{"compound": "Zr₄Te₅S", "space_group": "C2/m", "system": "-1.5% isotropic strain within the (010) plane", "method": "GGA-PBEsol", "strain-induced change in total energy [meV per atom]": 5.198, "average in-plane stress (tensile positive) [GPa]": -2.208}
{"compound": "27H-SiC", "system": "+1% biaxial strain in (0001), no Poisson relaxation", "method": "MACE-MPA-0 (machine-learned potential)", "strain-induced change in total energy [meV per atom]": 3.827, "average in-plane stress (tensile positive) [GPa]": 5.708}
{"compound": "Si₄Ge₃Sn", "space_group": "Pmm2", "system": "+3% isotropic strain within the (010) plane", "method": "SevenNet-l3i5 (machine-learned potential)", "strain-induced change in total energy [meV per atom]": 14.44, "average in-plane stress (tensile positive) [GPa]": 3.185}
{"compound": "beta-TeO₃", "system": "ε_[0001] = -1.6%, uniaxial", "method": "PET-OMAD-S (machine-learned potential)", "strain-induced change in total energy [meV per atom]": 1.394, "uniaxial stress σ (positive in tension) [GPa]": -2.142}
{"compound": "In₂BiS₄", "space_group": "Imma", "system": "+4.5% uniaxial deformation along [010], cell otherwise fixed", "method": "PET-MAD-S 1.6 (machine-learned potential)", "remark": "doubtful: it relaxed to a cell whose proportions differ from the given one's by over 8%", "strain-induced change in total energy [meV per atom]": 14.93, "uniaxial stress σ (positive in tension) [GPa]": 4.005}
{"compound": "TiAg6Al5", "space_group": "Cmmm", "system": "+1% biaxial strain in the (001) plane", "method": "EAM (force field)", "strain-induced change in total energy [meV per atom]": 0.870, "average in-plane stress (tensile positive) [GPa]": 0.792}
{"compound": "Hf3FeRh2", "space_group": "P4/mmm", "system": "-1.2% biaxial strain in the (001) plane", "method": "MACE-MPA-0 (machine-learned potential)", "strain-induced change in total energy [meV per atom]": 2.100, "average in-plane stress (tensile positive) [GPa]": -1.691}
{"compound": "SiSe₂", "space_group": "P2₁/c", "system": "ε_[010] = -3%, uniaxial", "method": "MACE-MPA-0 (machine-learned potential)", "strain-induced change in total energy [meV per atom]": 1.606, "uniaxial stress σ (positive in tension) [GPa]": -0.625}
{"compound": "AgHF₂", "space_group": "P6₃/mmc", "system": "+0.8% isotropic strain within the (0001) plane", "method": "MS1", "strain-induced change in total energy [meV per atom]": 0.025, "average in-plane stress (tensile positive) [GPa]": 0.218}
{"compound": "BaCu₂O₂", "space_group": "I4₁/amd", "system": "+3% isotropic strain within the (001) plane", "method": "optB88-vdW", "strain-induced change in total energy [meV per atom]": 7.793, "average in-plane stress (tensile positive) [GPa]": 2.379}
{"compound": "ZrCo₆P₄", "space_group": "P6̄m2", "system": "+2.4% isotropic strain within the (101̄0) plane", "method": "PET-OMat-S (machine-learned potential)", "strain-induced change in total energy [meV per atom]": 14.72, "average in-plane stress (tensile positive) [GPa]": 8.256}
{"compound": "Au₆CuAl₂", "space_group": "C2/m", "system": "+1.2% isotropic strain within the (001) plane", "method": "MACE-MPA-0 (machine-learned potential)", "strain-induced change in total energy [meV per atom]": 1.319, "average in-plane stress (tensile positive) [GPa]": 1.049}
{"compound": "FePt4Ni4", "space_group": "I4/mmm", "system": "-1.6% uniaxial strain along [100]", "method": "MACE-MPA-0 (machine-learned potential)", "strain-induced change in total energy [meV per atom]": 2.630, "uniaxial stress σ (positive in tension) [GPa]": -4.090}
{"compound": "CdHgS2", "space_group": "R3m", "system": "+1.5% biaxial strain in the (10-10) plane", "method": "r²SCAN", "strain-induced change in total energy [meV per atom]": 2.665, "average in-plane stress (tensile positive) [GPa]": 1.113}
{"compound": "Ti₃SnO₈", "space_group": "P2", "system": "ε_[100] = -0.75%, uniaxial", "method": "PET-OMat-S (machine-learned potential)", "strain-induced change in total energy [meV per atom]": 0.360, "uniaxial stress σ (positive in tension) [GPa]": -1.373}
{"compound": "MoAu4", "space_group": "C2/m", "system": "+1% biaxial strain in the (010) plane", "method": "EAM (force field)", "strain-induced change in total energy [meV per atom]": 0.786, "average in-plane stress (tensile positive) [GPa]": 0.716}